* orthorhombic BaPbO₃, +0.5% uniaxial strain along [100]: DFT (PBEsol) (remark: doubtful: the gap is so narrow that the bands may be inverted) me* 0.58 m_0
* CdI2-type MgI₂, -2% biaxial strain in the (0001) plane: DFT-LDA me* 0.41 m_0